First-principles data

r2SCAN meta-GGA gives Y2Ti3MnAl4C2 (Fmmm) (remark: not the ground state) a density of states within about 0.4 eV of the Fermi energy of 0.512 states/eV per atom, a spin polarization near EF of 19.76 % and a maximum site-projected spin moment of 2.737 μ_B.

r2SCAN meta-GGA predicts that Nb3GaC2 (P63/mmc) has a density of states within about 0.4 eV of the Fermi energy of 0.288 states/eV per atom.

DFT-LDA gives TiCoPtAl (F222) (remark: doubtful: the average over energy may be far from the value at the Fermi level itself, and can even change the other way) a density of states within about 0.4 eV of the Fermi energy of 0.700 states/eV per atom.

HSE06 hybrid DFT gives NbMo3Pd8 (C2/m) a density of states within about 0.4 eV of the Fermi energy of 0.463 states/eV per atom.

r2SCAN meta-GGA gives Ca3La3Rh3PdPt2 (C2) a density of states within about 0.4 eV of the Fermi energy of 0.335 states/eV per atom, a highest zone-center phonon frequency of the computed cell of 193.4 1/cm and an energy of mixing ΔE_mix (reference states: CaLaRhPt and CaLaRhPd, both in space group Amm2) of -1.345 meV/atom.

r2SCAN+SOC predicts that BaSr2MgAg2 (I4mm) has a density of states within about 0.4 eV of the Fermi energy of 0.781 states/eV per atom and an energy of mixing ΔE_mix (reference states: Ba3MgAg2 and Sr3MgAg2, both in space group P4/mmm) of 4.994 meV/atom.

optB88-vdW gives Nb9Fe2Ru (C2/m) (-1% biaxial strain parallel to (001)) a density of states within about 0.4 eV of the Fermi energy of 0.832 states/eV per atom.

HSE06 hybrid DFT gives NiW3B4 (Cm) a density of states within about 0.4 eV of the Fermi energy of 0.255 states/eV per atom and a highest zone-center phonon frequency of the computed cell of 762.8 1/cm.

optB88-vdW gives Yb2AgRu3Si4 (C222) a density of states within about 0.4 eV of the Fermi energy of 0.502 states/eV per atom.

HSE06 hybrid DFT gives ZrMg5 (P2/m) a density of states within about 0.4 eV of the Fermi energy of 0.508 states/eV per atom and a highest zone-center phonon frequency of the computed cell of 274.7 1/cm.

HSE06 hybrid DFT gives FePt2Ni (C2/m) a density of states within about 0.4 eV of the Fermi energy of 0.287 states/eV per atom, a spin polarization near EF of -32.35 % and a maximum site-projected spin moment of 3.632 μ_B.

GFN1-xTB (tight binding) gives ZrTi2SnS8 (P2/m) (+1.5% biaxial strain parallel to (001)) (remark: doubtful: it relaxed to a cell whose proportions differ from the given one's by over 8%) a density of states within about 0.4 eV of the Fermi energy of 0.968 states/eV per atom, a ΔE vs. the undeformed cell of 3.155 meV/atom and a ⟨σ∥⟩ (tension positive) of 1.733 GPa.

SOGGA gives YZr3Al8 (R3m) a density of states within about 0.4 eV of the Fermi energy of 0.404 states/eV per atom.

MS1 gives Ti2Nb3Fe (R-3m) a density of states within about 0.4 eV of the Fermi energy of 0.829 states/eV per atom.

HSE06 hybrid DFT gives Cr2Pt4NiPd (I4/mmm) a density of states within about 0.4 eV of the Fermi energy of 0.534 states/eV per atom, a spin polarization near EF of 19.53 %, a maximum site-projected spin moment of 3.471 μ_B and an energy of mixing ΔE_mix (reference states: CrPt2Ni and CrPt2Pd, both in space group P4/mmm) of -10.06 meV/atom.

r2SCAN+rVV10 gives Ta3Co2Rh3 (Cmmm) a density of states within about 0.4 eV of the Fermi energy of 0.782 states/eV per atom and an energy of mixing ΔE_mix (reference states: Ta3Rh5 and Ta3Co5, both in space group Cmmm) of 47.28 meV/atom.

DFT (PBEsol) gives Ta3Pd2 (I4/mmm) (remark: doubtful: it relaxed to a cell whose proportions differ from the given one's by over 8%) a density of states within about 0.4 eV of the Fermi energy of 0.726 states/eV per atom.

r2SCAN+SOC predicts that SbSe5 (P2/m) has a density of states within about 0.4 eV of the Fermi energy of 0.317 states/eV per atom.

r2SCAN+rVV10 predicts that 1T-NbSe2 has a density of states within about 0.4 eV of the Fermi energy of 0.541 states/eV per atom.

DFT (PBEsol) predicts that VNi2 (I4/mmm) (remark: doubtful: it relaxed to a cell whose proportions differ from the given one's by over 8%) has a density of states within about 0.4 eV of the Fermi energy of 0.796 states/eV per atom and a highest zone-center phonon frequency of the computed cell of 294.9 1/cm.

DFT-LDA gives Ga4AsBi3 (I-42m) a density of states within about 0.4 eV of the Fermi energy of 0.101 states/eV per atom.

HSE06 hybrid DFT predicts that KF2 (I4/mmm) (remark: doubtful: the average over energy may be far from the value at the Fermi level itself, and can even change the other way) has a density of states within about 0.4 eV of the Fermi energy of 0.824 states/eV per atom.

DFT-LDA gives NbV3Au4 (I4/mmm) a density of states within about 0.4 eV of the Fermi energy of 1.278 states/eV per atom.

r2SCAN meta-GGA gives Ti3Nb2Co (P4/mmm) a density of states within about 0.4 eV of the Fermi energy of 1.186 states/eV per atom and a highest zone-center phonon frequency of the computed cell of 285.1 1/cm.

DFT (PBEsol) gives NbC (Amm2) a density of states within about 0.4 eV of the Fermi energy of 0.750 states/eV per atom and a highest zone-center phonon frequency of the computed cell of 554.7 1/cm.

optB86b-vdW predicts that NbWMoO9 (P3m1) has a density of states within about 0.4 eV of the Fermi energy of 0.423 states/eV per atom and a maximum site-projected spin moment of 0.000 μ_B.

r2SCAN meta-GGA predicts that ScV3B8 (P6/mmm) has a density of states within about 0.4 eV of the Fermi energy of 0.293 states/eV per atom.

DFT (PBEsol) gives Ba6InGaO10 (I-42m) (ε_biax = +3% in the (001) plane, all other strains zero) a density of states within about 0.4 eV of the Fermi energy of 1.114 states/eV per atom, a ΔE vs. the undeformed cell of 13.83 meV/atom and a ⟨σ∥⟩ (tension positive) of 3.908 GPa.

DFT (PBEsol) predicts that MgPd2O3 (Immm) has a density of states within about 0.4 eV of the Fermi energy of 0.483 states/eV per atom, a G_Hill of 26.45 GPa, a Young's modulus (Voigt–Reuss–Hill average) of 75.67 GPa, a highest zone-center phonon frequency of the computed cell of 435.7 1/cm, an isotropic Poisson ratio (VRH) of 0.430 and a speed of sound (longitudinal, polycrystalline) of 5.389 km s⁻¹.

vdW-DF gives HfV2Rh9 (P-3m1) (ε_biax = +1.6% in the (0001) plane, all other strains zero) a density of states within about 0.4 eV of the Fermi energy of 0.804 states/eV per atom.

DFT (PBEsol) gives HfNb3Si2C6 (P3m1) a density of states within about 0.4 eV of the Fermi energy of 0.400 states/eV per atom, a G_Hill of 66.02 GPa, a Young's modulus (Voigt–Reuss–Hill average) of 177.8 GPa, an elastic stiffness constant C11 of 319.6 GPa, an elastic stiffness constant C12 of 120.3 GPa and an elastic stiffness constant C13 of 132.3 GPa.

OFR2 predicts that Ta4Cu2Ni (Cmmm) has a density of states within about 0.4 eV of the Fermi energy of 0.889 states/eV per atom and an energy of mixing ΔE_mix (reference states: Ta4Cu3 and Ta4Ni3, both in space group P6/mmm) of 16.18 meV/atom.